First-principles data

Crystal	Case	Method	Remark	Homogeneous-switching coercive field from the path's steepest slope, forward [MV/cm]	Intrinsic coercive field for backward switching, from the steepest slope of the energy path [MV/cm]
polar orthorhombic (Pca21) ZrO2 with Ce on 6.25% of the cation sites	(001) film at -2% biaxial strain, one quasi-random Zr30Ce2O64 cell, uniform polarization reversal with oxygen crossing the cation planes, through Pbcm	r²SCAN	the same calculation in r2SCAN+rVV10 missed its lab check; real films switch at far lower fields	16.1	16.0
Ga/Ta co-substituted Pca2₁ HfO2 (Ga on 12.5% of cation sites, Ta on 12.5% of cation sites)	stress-free, one quasi-random Hf24Ga4Ta4O64 cell, uniform polarization reversal with oxygen crossing the cation planes, through Pbcm	PBEsol	the same calculation in r2SCAN+rVV10 missed its lab check; real films switch at far lower fields	14.9	14.4
polar orthorhombic (Pca21) Hf0.5Zr0.5O2 with Ce on 6.25% of the cation sites	(111) film at -3% biaxial strain, one quasi-random Hf15Zr15Ce2O64 cell, uniform polarization reversal with the polar and spacer layers swapping roles	r²SCAN	the same calculation in r2SCAN+rVV10 missed its lab check; real films switch at far lower fields	6.8	7.8
Al/Ta co-substituted Pca2₁ HfO2 (Al on 6.25% of cation sites, Ta on 6.25% of cation sites)	stress-free, one quasi-random Hf28Al2Ta2O64 cell, uniform polarization reversal with oxygen crossing the cation planes, through Pbcm	PBEsol	the same calculation in r2SCAN+rVV10 missed its lab check; real films switch at far lower fields	16.8	16.1
polar orthorhombic (Pca21) HfO2 with Lu on 12.5% of the cation sites and compensating vacancies on 3.12% of the O sites	stress-free, one quasi-random Hf28Lu4O62 cell, uniform polarization reversal with oxygen crossing the cation planes, through Pbcm	r²SCAN	the same calculation in r2SCAN+rVV10 missed its lab check; real films switch at far lower fields	21.9	28.7
In/Ta co-substituted Pca2₁ ZrO2 (In on 12.5% of cation sites, Ta on 12.5% of cation sites)	stress-free, one quasi-random Zr24In4Ta4O64 cell, uniform polarization reversal with the polar and spacer layers swapping roles	r2SCAN+rVV10	this method missed its lab check; another path to the same state is lower; real films switch at far lower fields	10.5	10.8
P-doped wurtzite Al0.75Sc0.25N (8.33% anion substitution)	stress-free, one quasi-random Al36Sc12P4N44 cell, uniform polarization reversal through the layered hexagonal structure	r2SCAN+rVV10	this method missed its lab check; real films switch at far lower fields	24.4	21.9
polar orthorhombic (Pca21) HfO2 with Si on 6.25% of the cation sites	(111) film at -1% biaxial strain, one quasi-random Hf30Si2O64 cell, uniform polarization reversal with oxygen crossing the cation planes, through Pbcm	LDA	the same calculation in r2SCAN+rVV10 missed its lab check; real films switch at far lower fields	25.1	21.1
polar orthorhombic (Pca21) ZrO2 with Ge on 6.25% of the cation sites	(001) film at -2% biaxial strain, one quasi-random Zr30Ge2O64 cell, uniform polarization reversal with oxygen crossing the cation planes, through Pbcm	PBEsol	the same calculation in r2SCAN+rVV10 missed its lab check; real films switch at far lower fields	13.2	13.3
polar orthorhombic (Pca21) Hf0.5Zr0.5O2 with Al on 6.25% of the cation sites and compensating vacancies on 1.56% of the O sites	(001) film at 0% biaxial strain, one quasi-random Hf15Zr15Al2O63 cell, uniform polarization reversal with oxygen crossing the cation planes, through Pbcm	PBEsol	the same calculation in r2SCAN+rVV10 missed its lab check; real films switch at far lower fields	17.8	14.9
polar orthorhombic (Pca21) Hf0.5Zr0.5O2 with Sr on 3.12% of the cation sites and compensating vacancies on 1.56% of the O sites	stress-free, one quasi-random Zr16Hf15SrO63 cell, uniform polarization reversal through the tetragonal structure	r2SCAN+rVV10	this method missed its lab check; real films switch at far lower fields	10.8	7.9
polar orthorhombic (Pca21) HfO2 with Ce on 6.25% of the cation sites	(111) film at -2% biaxial strain, one quasi-random Hf30Ce2O64 cell, uniform polarization reversal through the tetragonal structure	LDA	the same calculation in r2SCAN+rVV10 missed its lab check; the tetragonal structure is distorted; real films switch at far lower fields	20.0	16.3